Simulation summary

DD-PBE0 gives a-InGaZnO4 with interstitial O (εF at the CBM, chemical potential from ½O2, site with a peroxo group for q = 0, binding Ga (1.88 Å) and Zn (2.07 Å) through one O, and two Zn (2.00, 2.22 Å) through the other) (remark: a learned potential made the glass; not checked against measurements, and a related check on crystals missed; one site in one model; includes a lasting rearrangement of the glass) an energy of formation for charge state -2 of -1.78 eV.
RPBE//rev-vdW-DF2 gives the reaction Ru(cymene)(chd)* → Ru(cyclo[CH2CHCHCHCHCH])(cymene)* + H* on Ru(0001) precovered with 3.8 NH per nm² (1.59 nm² cell, chd: 1,3-cyclohexadiene, cymene: p-cymene) (remark: the reactant is unbound in this method, so this means little) an activation energy from the adsorbed reactant of 1.70 eV.
LDA gives rutile-type TiO2 with 1 Al on the Ti sublattice and 1 F on the O sublattice per 8-formula-unit cell (film orientation: (101), in-plane lattice: clamped to MoO2, space group: P1, configuration: lowest in energy found, axes: ideal rutile cell) (remark: the same calculation in PBEsol on the r2SCAN+rVV10 structure missed its lab check; for one orientation of the dopants) an ε∞ along a of 5.75, a clamped-ion permittivity along the b axis of 6.02 and an optical-frequency dielectric constant for E ∥ c of 7.31.
r2SCAN-D4//PBE0-D3(BJ) predicts that the gas-phase reaction SiHMe3 + HF → SiMe3F + H2 (remark: not checked against measurements; the barrier from the reactants' complex may be much higher) has an enthalpy of activation at 298 K (one step, relative to separated reactants) of 96.1 kJ/mol.
RPBE-D3//r2SCAN+rVV10 predicts that MoOCl4 adsorbed on Si(100)-(2×1), with one H on each dimer atom (coverage 0.85 per nm², intact) (remark: not checked against measurements; partly dissociated, with a bond stretched by over 18%; at best metastable, as a reacted form is lower in r2SCAN+rVV10; a bond of the surface opens) has an Ead (negative values indicate attraction to the surface) of -0.74 eV.
harmonic transition-state theory on RPBE//rev-vdW-DF2 predicts that the elementary step Ta(NH3)Cl3* → Ta(NH2)Cl3* + H* on the N-terminated (10-11) surface of ε-phase TaN (remark: further bonds break past the saddle) has a log10 kf(200 °C) in s⁻¹ of 5.9, a log10 kf(300 °C) in s⁻¹ of 7.0, a log10 kf(400 °C) in s⁻¹ of 7.8 and a log₁₀(k_−1/s⁻¹), reverse step, per site with θ = 1 for each reacting adsorbate, T = 300 °C of -3.4.
r2SCAN gives the N_i–N_i complex in monoclinic hafnium oxide (global-minimum configuration found for each charge state) (remark: not checked against measurements) a lowest principal value of the defect elastic dipole, q = +2, Fermi energy at the valence-band maximum (expansion positive) of 11.3 eV, an elastic dipole P_mid (intermediate eigenvalue, positive for outward expansion of the crystal), charge +2, EF = VBM of 20.6 eV and a maximum principal elastic dipole, charge +2, EF − E_VBM = 0 (positive for expansion) of 26.5 eV.
r2SCAN gives carbon trapped by the cobalt vacancy in cubic CoSi (cobalt monosilicide) (P2_13) (C coordinated by 2 Co and 4 Si) (remark: not checked against measurements) an interstitial C–vacancy binding energy without zero-point correction (positive = attractive) of 0.70 eV and an E_bind(C_i–vacancy) incl. ZPE (attraction positive) of 0.73 eV.
PBE0-D3(BJ)//ωB97X-D3(BJ) gives the gas-phase ion-pair formation e⁻ + P(NMe2) → P⁻ + NMe2⁺ + e⁻ (remark: not checked against measurements; a ground state's spin is unsure; the ion is taken intact, though it has a lower isomer) a 0 K thermochemical limit for the reaction of 10.73 eV.
HSE06 on r2SCAN geometries gives a Ga atom (bonded to 4 O at 1.81 to 1.89 Å) in amorphous oxide of Ga and Zn in the atomic ratio 2:1 (pristine, quenched model 1) (remark: such values missed their lab check; a learned potential made the glass) a nuclear quadrupole coupling constant C_Q of ⁷¹Ga of 17.8 MHz.
r2SCAN+rVV10 gives an N atom (bonded to 2 N, and to Al of the surface) of intact adsorbed benzotriazole on pristine α-Al2O3(0001) (adsorbate coverage of 0.73 per nm²) a shortest N–N bond of 1.30 Å, a longest N-N bond distance of 1.35 Å, an interatomic distance of the N-Al bond (adsorbate to substrate) of 1.97 Å and a z − z(top heavy atom of the adsorbate-free surface) of 2.2 Å.
HSE06 (relaxed in HSE06) predicts that V_O containing one H in a-Ga2O3 (average over sites) (remark: a learned potential made the glass; not checked against measurements) has a H incorporation energy per atom in the vacancy, referenced to H2 gas, charge 0 when empty and +1 when filled, Fermi level at the CBM (negative is favorable) of 0.28 eV and a H incorporation energy per atom in the vacancy, referenced to H2 gas, charge +2 when empty and +1 when filled, Fermi level at the CBM (negative is favorable) of -1.29 eV.